Crystal & Symmetry & Functional & Calculated energy band gap [eV] \\
\hline
rhombohedral zirconium zinc nitride (Zr2ZnN) & R-3m & r²SCAN & 0.00 \\